AgAuF7 (Pnma); r²SCAN; average Bader charge of Ag: 1.37 e; average Bader charge of Au: 2.20 e; average Bader charge of F: -0.51 e
La5Ir3In2 (I2_13); r²SCAN; average Bader charge of La: 1.27 e; average Bader charge of Ir: -1.94 e; average Bader charge of In: -0.28 e
SrPd2Bi (R-3m); r²SCAN+rVV10; average Bader charge of Sr: 1.42 e; average Bader charge of Pd: -0.63 e; average Bader charge of Bi: -0.16 e
HfV2Mo (Immm); r²SCAN; average Bader charge of Hf: 0.87 e; average Bader charge of V: 0.21 e; average Bader charge of Mo: -1.29 e
BiRu2O7 (I2_12_12_1); r²SCAN; average Bader charge of Bi: 2.24 e; average Bader charge of Ru: 2.16 e; average Bader charge of O: -0.94 e
Mg4Ag2Al (R-3m); r²SCAN; average Bader charge of Mg: 1.47 e; average Bader charge of Ag: -2.43 e; average Bader charge of Al: -1.04 e
Rb2FeNpO6 (Fm-3m); r²SCAN+U; average Bader charge of Rb: 0.84 e; average Bader charge of Fe: 1.95 e; average Bader charge of Np: 2.90 e; average Bader charge of O: -1.09 e
Y2Ru5SiB2 (P4/mbm); r²SCAN; average Bader charge of Y: 1.60 e; average Bader charge of Ru: -0.51 e; average Bader charge of Si: 0.17 e; average Bader charge of B: -0.42 e
GdThAu2 (Pmn2_1); r²SCAN; average Bader charge of Gd: 1.56 e; average Bader charge of Th: 1.69 e; average Bader charge of Au: -1.63 e
Pt8GaAl2 (Immm); r²SCAN; average Bader charge of Pt: -0.68 e; average Bader charge of Ga: 0.99 e; average Bader charge of Al: 2.23 e
B2 NaCl; r²SCAN; average Bader charge of Na: 0.89 e; average Bader charge of Cl: -0.89 e
ordered Zr0.75Ti0.25Al2 (R3m); r²SCAN; average Bader charge of Zr: 0.94 e; average Bader charge of Ti: 0.89 e; average Bader charge of Al: -0.46 e
Ba2Au12Al7 (P-6); r²SCAN; average Bader charge of Ba: 1.32 e; average Bader charge of Au: -1.24 e; average Bader charge of Al: 1.75 e
Ca6MgNi (R-3m); r²SCAN; average Bader charge of Ca: 0.88 e; average Bader charge of Mg: -2.31 e; average Bader charge of Ni: -2.99 e
Ni15Zn4Ga (P4/mmm); r²SCAN; average Bader charge of Ni: -0.12 e; average Bader charge of Zn: 0.32 e; average Bader charge of Ga: 0.46 e
Ba2InGaSe5 (Cmc2_1); r²SCAN+rVV10; average Bader charge of Ba: 1.45 e; average Bader charge of In: 1.22 e; average Bader charge of Ga: 1.06 e; average Bader charge of Se: -1.04 e
BaAg8As4 (I4/m); r²SCAN; average Bader charge of Ba: 1.43 e; average Bader charge of Ag: 0.10 e; average Bader charge of As: -0.57 e
TaCrPt2 (P4/mmm); r²SCAN; average Bader charge of Ta: 1.40 e; average Bader charge of Cr: 0.78 e; average Bader charge of Pt: -1.09 e
BaMnSe3 (C2/c); r²SCAN+rVV10; average Bader charge of Ba: 1.50 e; average Bader charge of Mn: 1.16 e; average Bader charge of Se: -0.89 e
Rb2Sn2O3 (R-3m); r²SCAN; average Bader charge of Rb: 0.82 e; average Bader charge of Sn: 1.25 e; average Bader charge of O: -1.38 e
Y2Ni3Al (P6_3/mmc); r²SCAN; average Bader charge of Y: 1.47 e; average Bader charge of Ni: -1.24 e; average Bader charge of Al: 0.76 e
AgAuGa2Te4 (I-4); r²SCAN+rVV10; average Bader charge of Ag: 0.13 e; average Bader charge of Au: -0.24 e; average Bader charge of Ga: 0.69 e; average Bader charge of Te: -0.32 e
K2BaFeO4 (I-4); r²SCAN+U; average Bader charge of K: 0.83 e; average Bader charge of Ba: 1.54 e; average Bader charge of Fe: 1.76 e; average Bader charge of O: -1.24 e
K2Tl3AgBr6 (C2/m); r²SCAN+rVV10; average Bader charge of K: 0.83 e; average Bader charge of Tl: 0.66 e; average Bader charge of Ag: 0.53 e; average Bader charge of Br: -0.70 e
Mg3Ga4Ge2 (P-62m); r²SCAN; average Bader charge of Mg: 1.57 e; average Bader charge of Ga: -0.36 e; average Bader charge of Ge: -1.64 e
NiZnSn (F-43m); r²SCAN; average Bader charge of Ni: -0.57 e; average Bader charge of Zn: 0.25 e; average Bader charge of Sn: 0.32 e
K2InPuO6 (Fm-3m); r²SCAN+U; average Bader charge of K: 0.86 e; average Bader charge of In: 2.02 e; average Bader charge of Pu: 2.77 e; average Bader charge of O: -1.08 e
Ba3GaSb3 (Pnma); r²SCAN+rVV10; average Bader charge of Ba: 1.29 e; average Bader charge of Ga: 0.19 e; average Bader charge of Sb: -1.35 e
La4GeP2 (Cmcm); r²SCAN+rVV10; average Bader charge of La: 1.41 e; average Bader charge of Ge: -1.97 e; average Bader charge of P: -1.85 e
Ba6Pb2NF (Fm-3m); r²SCAN+rVV10; average Bader charge of Ba: 1.17 e; average Bader charge of Pb: -2.12 e; average Bader charge of N: -1.86 e; average Bader charge of F: -0.90 e
Tutton salt Tl2Mg(SO4)2·6H2O; r²SCAN; average Bader charge of Tl: 0.86 e; average Bader charge of Mg: 1.78 e; average Bader charge of H: 0.64 e; average Bader charge of S: 4.06 e; average Bader charge of O: -1.38 e
Li2ZnGeS4 (Pc); r²SCAN; average Bader charge of Li: 0.89 e; average Bader charge of Zn: 0.97 e; average Bader charge of Ge: 1.47 e; average Bader charge of S: -1.05 e